DFT results

Calculations on the third transition state in the aqueous cleavage of the P-O bond of PO(OH)2-OSi(OH)3 (a cluster model of phosphosilicate glass) by HF with H3O⁺ (3 further explicit waters, etchant at 1 mol/L, its parts already together, associative path; at this point: P-O breaks and H transfer) with ωB97M-V/SMD//B3LYP-D4 yield a WBI of the P–O bond to the leaving group of 0.23, a net atomic charge of the phosphorus centre from intrinsic atomic orbitals of 2.29 e and a net atomic charge of the leaving O from IAO population analysis of -1.01 e.
With ωB97M-V/SMD//B3LYP-D4, we obtain for the third transition state in the aqueous cleavage of the P-O bond of PO(OH)2-OPO(OH)2 (a cluster model of phosphosilicate glass) by HF (3 further explicit waters, etchant at 1 mol/L, associative path; at this point: P-O breaks and H transfer) a WBI of the P–O bond to the leaving group of 0.25, a net atomic charge of the phosphorus centre from intrinsic atomic orbitals of 2.31 e and a net atomic charge of the leaving O from IAO population analysis of -1.05 e.
With ωB97M-V/SMD//B3LYP-D4, we obtain for PO(OH)2-OSi(OH)3(aq) (prior to attack on the bond marked by the dash) a WBI of the P–O bond to the leaving group of 0.75, a net atomic charge of the phosphorus centre from intrinsic atomic orbitals of 2.28 e, a net atomic charge of the leaving O from IAO population analysis of -0.98 e, a highest occupied MO energy of -11.441 eV and an E_LUMO (possibly a diffuse state) of 0.511 eV.